{"compound": "SiI2OH* dissociating to SiI2* + OH* on Mo/Si-terminated tetragonal MoSi2 (110)", "method": "rev-vdW-DF2", "TS O···Si distance (bond cleavage) [angstrom]": 2.32, "rigid-slab imaginary frequency at the first-order saddle point, given as a positive number [cm-1]": 112, "total net Bader charge of the adsorbed species in the TS geometry [e]": -0.86, "ZPE(TS) − ZPE(reactant state) [eV]": 0.00}